DFT results

triclinic W₂CrTeO₁₂ [P1], point defect Oᵢ[0], 32-site supercell by GGA-PBEsol (remark: doubtful: the cell isn't fully relaxed) -> calculated widest gap near the Fermi level 0.366 eV, calculated gap between filled and empty levels 0.062 eV
rhombohedral Pt₃B₂ (platinum boride) [R3̄c], (101̄0) facet, d_slab = 6.8 Å by HSE06 hybrid DFT (remark: doubtful: it includes the strain energy of another functional's geometry) -> surface energy 1.91 J/m2
La2Au3AgSi4 [P-4m2], neutral O interstitial, 30-atom cell by r2SCAN meta-GGA -> density of states within about 0.4 eV of the Fermi level 0.308 states/eV per atom
trigonal Pd₂NiTe₆ (palladium nickel telluride) [P3̄1m] by r2SCAN meta-GGA -> formation energy -0.30 eV/atom
rhombohedral Ba-Ir-Ni-Cu compound BaIrNiCu [R3m], (112̄0) facet, d_slab = 6.3 Å by HSE06 hybrid DFT (remark: doubtful: it includes the strain energy of another functional's geometry) -> surface energy 1.30 J/m2
InGa3Al4As8 [Pm], neutral In vacancy, 64-atom cell by HSE06 hybrid DFT -> calculated widest gap near the Fermi level 1.029 eV, calculated gap between filled and empty levels 0.000 eV
orthorhombic Rb₂K₂Zn₂SiGe [Amm2] by GGA-PBEsol -> density 3.147 g/cm³, mean distance to the nearest neighbour 2.966 Å, lattice constant a 6.144 Å, lattice constant b 10.59 Å, lattice constant c 7.792 Å, mean distance from Ge to its 2 nearest neighbours 2.405 Å
WRuGe2 [Fm-3m], neutral W-on-Ge antisite, 32-atom cell, from the pure elements by r2SCAN+SOC -> formation energy -0.43 eV
Ti₃AlC₂ MAX phase, point defect Au_Al, 12.5% Au doping by optPBE-vdW -> density of states within about 0.4 eV of the Fermi level 0.383 states/eV per atom
orthorhombic SrO₃ (strontium oxide) [Aea2], (100) facet, d_slab = 17.6 Å by GGA-PBEsol -> surface energy 0.50 J/m2
monoclinic BaTiV₂O₈ (barium titanium vanadium oxide) [C2/m], neutral vanadium antisite on the Ti site, 48-site supercell by DSH (remark: doubtful) -> calculated widest gap near the Fermi level 5.161 eV
CsMnBiCl6 [P312], neutral Cl interstitial, 27-atom cell by r2SCAN meta-GGA -> net spin moment of the cell 14 μB, largest spin moment on one atom 4.560 μB
tetragonal Mg₂GeSe₄ [I4̄2m], (101) facet, d_slab = 10.5 Å by HSE06 hybrid DFT -> calculated band gap 2.91 eV; vs expt.: bulk Mg2GeSe4 (orthorhombic, Pnma): band gap = 2.02 eV (single crystal)
orthorhombic Ti-Nb-Co-Cu compound Ti₃NbCo₄Cu₂ [Amm2] by HSE06 hybrid DFT -> formation energy 0.02 eV/atom
monoclinic Ba₂Pt₂Ga₂SnPbGe₂ [C2] by HSE12s -> volume 23.8 Å³/atom
rhombohedral Y₈ZnP₃Te₄ [R3̄m], point defect Vac_Te[0] (site 1 of 2), pure-element reservoirs, 32-atom supercell by HSE06 hybrid DFT (remark: doubtful: it includes the strain energy of another functional's geometry) -> formation energy 4.45 eV
orthorhombic BaMgO₂ (barium magnesium oxide) [Pnma], (001) facet, d_slab = 12.0 Å by MS0 -> ionization energy 4.90 eV
orthorhombic Mn-Fe-Pt-Ni compound Mn₂Fe₂PtNi [Amm2] by r2SCAN meta-GGA (remark: doubtful: it relaxed to a cell whose proportions differ from the given one's by over 8%) -> net magnetic moment 2.45 μB/atom
Sr2Pd2Ag [P4/mbm], (100) surface, 18.5 Å film by GGA-PBEsol -> work function 2.56 eV
tetragonal Sc-Ni-Zn compound Sc₃NiZn₂ [P4/mmm], (110) facet, d_slab = 9.1 Å by SG4 -> density of states within about 0.2 eV of the Fermi level 0.895 states/eV per atom
trigonal Ta₅VCN₅ [P3m1], point defect W_V, 1 of 4 replaced by GGA-PBEsol -> density of states within about 0.4 eV of the Fermi level 0.243 states/eV per atom
double perovskite Sr₂LuBiO₆, point defect Y_Lu, 1 of 4 replaced by GGA-PBEsol (remark: doubtful) -> calculated widest gap near the Fermi level 2.264 eV
rhombohedral Cd₂SnSiO₆ [R3], point defect Cd_Sn[0], 40-site supercell by GGA-PBEsol -> calculated widest gap near the Fermi level 1.134 eV, calculated gap between filled and empty levels 0.355 eV
3R-LiTiS2 [R-3m] by r2SCAN meta-GGA -> density of states within about 0.4 eV of the Fermi level 0.545 states/eV per atom
Au2Zn3 [P-3m1], (10-10) surface, 11.1 Å film by r2SCAN meta-GGA -> density of states within about 0.2 eV of the Fermi level 0.287 states/eV per atom
monoclinic Pt-Ni-Cu-Al compound Pt₂Ni₂Cu₅Al [C2] by r2SCAN meta-GGA -> lattice constant a 4.455 Å, lattice constant b 13.06 Å, lattice constant c 4.486 Å, density 11.47 g/cm³, mean distance to the nearest neighbour 2.506 Å, β of the conventional cell 109.0 °
Ni3AgCu4 [Pmm2] by EAM (force field) -> volume 12.4 Å³/atom
tetragonal Nb-Rh-Zn compound Nb₂Rh₃Zn [P4/mmm], point defect Vac_Nb[0], 24-site supercell by MS0 -> density of states within about 0.4 eV of the Fermi level 0.622 states/eV per atom
rhombohedral Pt-Ni-Cu compound PtNi₂Cu₃ [R3̄m] by PBEsol+DMFT -> largest lasting moment of a d shell in the paramagnet 0.594 μB, largest instantaneous moment of a d shell 1.019 μB, mass enhancement of the quasiparticles 2.004
rhombohedral Zr₄Se₇S [R3m] by r2SCAN meta-GGA -> calculated band gap 0.35 eV
tetragonal Ga-Sn-Bi compound GaSnBi [I4mm], (110) facet, d_slab = 12.2 Å by GGA-PBEsol -> surface energy 0.46 J/m2
PoGa2Se4 [I4/m], (100) surface, 11.3 Å film by HSE06 hybrid DFT -> calculated band gap 1.76 eV